First-principles data

[PBEsol, Reuss's bound at 300 K] DyPaN2 [R-3m]: Reuss-averaged bulk modulus at 300 K (PBEsol) = 193 GPa
[PBEsol, Reuss's bound at 300 K] ThOsBN [P4/nmm]: Reuss-averaged bulk modulus at 300 K (PBEsol) = 236 GPa
[PBEsol, Reuss's bound at 300 K] sphalerite (ZnS): Reuss-averaged bulk modulus at 300 K (PBEsol) = 76.5 GPa [experiment: bulk modulus = 76.6 GPa (β)]
[PBEsol, Reuss's bound at 300 K] CuZn₃ [Cmcm]: Reuss-averaged bulk modulus at 300 K (PBEsol) = 105 GPa
[PBEsol, Reuss's bound at 300 K] BaSi [Cmcm]: Reuss-averaged bulk modulus at 300 K (PBEsol) = 33.4 GPa
[PBEsol, Reuss's bound at 300 K] NaBaIrH6 [F-43m]: Reuss-averaged bulk modulus at 300 K (PBEsol) = 32 GPa
[PBEsol, Reuss's bound at 300 K] TbNi₂P₂ [I4/mmm]: Reuss-averaged bulk modulus at 300 K (PBEsol) = 155.4 GPa
[PBEsol, Reuss's bound at 300 K] DyThN₂ [R3̄m]: Reuss-averaged bulk modulus at 300 K (PBEsol) = 172 GPa